formula	case	functional	remark	segregation energy from a substitutional site in bulk Au (negative if bound) (most stable site) [eV]
Al at the Σ11 (113)[1-10] symmetric tilt grain boundary in fcc Au	one solute atom per 0.71 nm²	GGA-PBEsol	the same calculation in r2SCAN missed its lab check	-0.13